Compound  Space group  System  Theory  Remark  Result
amorphous Ta2O5 with 4.7 OH per nm²  -  etch step *Ta + *OH + HBr(g) → *Ta-Br + H2O(g) (HBr turning OH into H2O), at a site with one Ta that starts bonded to O at 1.86, O at 1.90, O at 1.93, O at 1.97, O at 2.16 and O at 2.17 Å, 1.27 nm² cell  r²SCAN+rVV10  one patch of a glass that a learned potential made; the saddle covers only a later part of the step; the surface is metastable, as it has a lower form  Δμz per cell (TS − initial surface, z pointing out of the surface) -0.58 e Å
RhAl (CsCl prototype), Σ3 (111)[1-10] symmetric tilt grain boundary, Cr on Rh site  -  one solute atom per 0.61 nm²  RPBE  not checked against measurements  solute segregation energy to the energetically preferred site from a substitutional site in bulk RhAl (negative if bound) -0.35 eV
amorphous ZrF4  -  ligand transfer F* + TiCl4 → Cl* + TiFCl3, which hands Cl to a top Zr atom (originally bonded to 6 F), 1.39 nm² cell  r²SCAN+rVV10  one site of one small amorphous model  Bader charge of the reacting F atom at the transition state -0.71 e; Bader charge of the reacting Zr atom at the transition state 2.83 e; Bader charge of the reacting Ti atom at the transition state 2.11 e; Bader charge of the reacting Cl atom at the transition state -0.61 e
alpha-quartz SiO2  P3_221, no. 154  B_{Si}-Mg_{Si} associate, charge -1  DFT (r2SCAN)  such values missed their lab check  O 1s binding energy shift relative to defect-free bulk in the initial-state approximation (single atom 3.0 Å from the defect centre) -2.78 eV; Si 2p binding energy shift relative to defect-free bulk in the initial-state approximation (single atom 3.1 Å from the defect centre) -0.83 eV; O 1s binding energy shift relative to defect-free bulk in the initial-state approximation (single atom 3.1 Å from the defect centre) -1.18 eV; Si 2p binding energy shift relative to defect-free bulk in the initial-state approximation (single atom 3.5 Å from the defect centre) -0.42 eV; O 1s binding energy shift relative to defect-free bulk in the initial-state approximation (single atom 3.6 Å from the defect centre) -0.82 eV; Si 2p binding energy shift relative to defect-free bulk in the initial-state approximation (single atom 3.6 Å from the defect centre) -0.60 eV